Computed values

bare (100)-oriented silicon surface with asymmetric dimers in a primitive (2×2) pattern, intact adsorbed MeOH, coverage 0.85 per nm² by r2SCAN on r2SCAN+rVV10 geometries → adsorbate-induced vacuum level shift relative to the adsorbate-free surface -0.79 eV
α-cristobalite SiO2(101) with 4.9 single silanols per nm², adsorbed product of the step O-Si(SiCl3)Cl2* + H2O → O-Si(SiCl3)Cl(OH)* + HCl (earlier: Si2Cl6 binds at O-H and loses Cl as HCl; SiCl3 = trichlorosilyl), coverage 0.61 per nm² by r2SCAN on r2SCAN+rVV10 geometries (remark: the product may have lower forms) → adsorbate-induced vacuum level shift relative to the adsorbate-free surface -0.05 eV
hydroxylated (0001) surface of α-Al$_{2}$O$_{3}$ with a bridging OH density of 15.3 nm⁻², intact adsorbed ZrF4, coverage 0.73 per nm² by r2SCAN on r2SCAN+rVV10 geometries → adsorbate-induced vacuum level shift relative to the adsorbate-free surface 1.80 eV
amorphous HfO2 with 6.7 OH per nm², intact adsorbed EtOH, coverage 0.84 per nm² by r2SCAN on r2SCAN+rVV10 geometries (remark: one small patch, and a learned potential made the glass) → adsorbate-induced vacuum level shift relative to the adsorbate-free surface -0.16 eV